{"compound": "N segregated at the Σ9 (221)[11̄0] symmetric tilt grain boundary in bcc Mo", "system": "energetically preferred interstitial position, 0.89 nm² of boundary area per solute atom", "method": "DFT-r2SCAN", "remark": "this method missed its lab check", "segregation energy with respect to the interstitial solute in bulk Mo (negative if bound) [eV]": -2.38}